Computed values

HISS gives the (110) surface plane of Mg$_{3}$BN$_{3}$ (space group No. 123) (10.9 Å thick) an electron affinity χ of 2.51 eV. DFT-LDA gives the (11-20) surface of AgInSeTe (space group R3m) (8.9 Å film) an electron affinity χ of 4.97 eV. r2SCAN+D3(BJ)-ATM gives the (001) surface plane of ordered Mg$_{0.5}$Zn$_{0.5}$S (space group No. 62) (6.9 Å thick) an electron affinity χ of 2.99 eV. HSE06+D3 predicts that a 2D form of TiCl$_{2}$ (space group No. 42) (3L) has an electron affinity χ of 3.10 eV. r2SCAN meta-GGA predicts that the (010) surface plane of ordered Sc$_{0.6}$Ga$_{0.4}$N (space group No. 71) (6.7 Å thick) has an electron affinity χ of 2.93 eV. DFT-LDA predicts that the (11-20) surface plane of KScSeTe (space group No. 160) (4.1 Å thick) has an electron affinity χ of 3.29 eV. DFT (PBEsol) predicts that a 2D form of InSb$_{5}$Se$_{4}$Te$_{5}$ (remark: doubtful) has an electron affinity χ of 4.42 eV. HSE06 hybrid DFT predicts that the (0001) surface plane of Ba$_{3}$RhC$_{3}$N$_{3}$ (space group No. 176) (5.7 Å thick) has an electron affinity χ of 1.41 eV. r2SCAN+D3(BJ)-ATM gives the (010) surface of Ga3Al2PAs4 (space group Cm) (6.0 Å film) an electron affinity χ of 4.87 eV. HSE06 hybrid DFT gives the (11-20) surface of RbNaTeBr6 (space group P312) (14.7 Å film) an electron affinity χ of 4.53 eV. BEEF-vdW predicts that a 2D form of InBr$_{3}$ (space group No. 12) (2L) has an electron affinity χ of 5.05 eV. r2SCAN meta-GGA gives the (010) surface of Hg3ZnS4 (space group Cm) (6.1 Å film) an electron affinity χ of 4.44 eV. r2SCAN meta-GGA gives the (10-11) surface plane of CaZrO$_{3}$ (space group No. 148) (9.2 Å thick) an electron affinity χ of 1.12 eV. HSEsol gives a thin (100)-oriented layer of K$_{2}$MgGeSe$_{4}$ (slab thickness of about 12 Å, surface indexed in the ordered cell) an electron affinity χ of 3.43 eV. HSE06 hybrid DFT predicts that the (010) surface plane of BaGaSnSb$_{3}$ (space group No. 11) (4.5 Å thick) (remark: doubtful: this k-mesh is coarse for a metal) has an electron affinity χ of 3.15 eV. r2SCAN+D4 gives the (100) surface plane of Cd$_{2}$ZnTe$_{3}$ (space group No. 5) (6.7 Å thick) an electron affinity χ of 3.51 eV. vdW-DF3-opt1 gives the (100) surface plane of KTlS (space group No. 11) (5.6 Å thick) an electron affinity χ of 2.14 eV. HSE06 hybrid DFT predicts that the (11-20) surface plane of Na$_{3}$LaCl$_{6}$ (space group No. 148) (10.5 Å thick) has an electron affinity χ of 2.16 eV. r2SCAN meta-GGA predicts that the (11-20) surface plane of MgBeSe$_{2}$ (space group No. 156) (9.7 Å thick) has an electron affinity χ of 2.45 eV. HSEsol gives the (010) surface plane of FrAsH (space group No. 12) (11.5 Å thick) an electron affinity χ of 1.69 eV. rev-vdW-DF2 gives a 2D form of TiBr$_{2}$ (space group No. 12) (3L) an electron affinity χ of 4.35 eV. MS0 predicts that the (001) surface plane of MgSi$_{2}$O$_{5}$ (space group No. 63) (4.8 Å thick) has an electron affinity χ of 3.76 eV. HSEsol gives a thin (311)-oriented layer of Li$_{2}$O (around 14 Å in thickness) an electron affinity χ of 1.14 eV. HSE06 hybrid DFT predicts that the (010) surface plane of GaTaO$_{4}$ (space group No. 33) (9.3 Å thick) has an electron affinity χ of 4.24 eV. r2SCAN meta-GGA gives the (010) surface plane of Ca$_{2}$AlBiO$_{6}$ (space group No. 14) (8.4 Å thick) an electron affinity χ of 5.21 eV. r2SCAN-L gives the (010) surface plane of Cd$_{2}$ZnSeTe$_{2}$ (space group No. 8) (8.8 Å thick) an electron affinity χ of 3.74 eV. r2SCAN+D4 predicts that a 2D form of ordered GaSe$_{0.75}$S$_{0.25}$ (space group No. 26) (1L nanosheet) (remark: doubtful) has an electron affinity χ of 3.64 eV. PBEsol+D3(BJ) predicts that a 2D form of ordered SnS$_{1.5}$Se$_{0.5}$ (space group No. 2) (1L nanosheet) has an electron affinity χ of 5.24 eV. HISS predicts that the (010) surface of CsKC2 (space group Pnma) (11.7 Å film) has an electron affinity χ of 0.65 eV. TM predicts that a sheet of Hf2Ti2SnS10 has an electron affinity χ of 5.58 eV. rVV10 predicts that a 2D form of GaAlS$_{3}$ (space group No. 36) (1L nanosheet) has an electron affinity χ of 4.07 eV. r2SCAN+D3(BJ)+SOC predicts that the (010) surface plane of Ge$_{2}$Si$_{5}$C (space group No. 8) (9.2 Å thick) has an electron affinity χ of 4.65 eV.